Simulation summary

## low-density a-InGaZnO4 (ρ = 4.75 g/cm³), O atom (neighbours In at 2.07 Å (which has 5 O), Zn at 2.13 Å (5 O), In at 2.22 Å (5 O), In at 2.27 Å (5 O)), pristine, quenched model 1, 1 eV broadening, energies calibrated against the measured ZnO peak
r²SCAN with a full core hole results
remark: not checked against measurements; a learned potential made the glass
peak cross-section of the O K-edge absorption (1st of 4 peaks): 0.91 Mb
peak cross-section of the O K-edge absorption (2nd of 4 peaks): 0.82 Mb
peak cross-section of the O K-edge absorption (3rd of 4 peaks): 0.43 Mb
peak cross-section of the O K-edge absorption (4th of 4 peaks): 0.42 Mb